Simulation summary

At the DFT-r2SCAN level, triclinic In6Sn8S19 in P1, triclinic shows a formation energy of -0.59 eV/atom.
According to DFT-r2SCAN, orthorhombic LaAu2In4 in Pnma, orthorhombic has a resistivity times mean free path along worst axis of 45.5 ×10⁻¹⁶ Ω m².
According to DFT-r2SCAN, Fe2Co in P4/mmm has a reflectance (450 nm) of 52 %, a reflectance (550 nm) of 53 %, a reflectance (633 nm) of 53 % and a reflectance (650 nm) of 53 %.
At the DFT-r2SCAN level, MnRu2Zn in P4/mmm shows a resistivity times mean free path along worst axis of 33.6 ×10⁻¹⁶ Ω m².